{"formula": "Si dangling bond (backed by three N) with added Cl near the interface of SiO2 on Si3N4 (model 2)", "case": "in the amorphous Si3N4, 2.3 Å away from interface 1", "xc": "r2SCAN", "remark": "one site in one model; shallow levels aren't counted; a lower structure may be missing", "stable charge state across the a-Si3N4 band gap [e]": 0.00}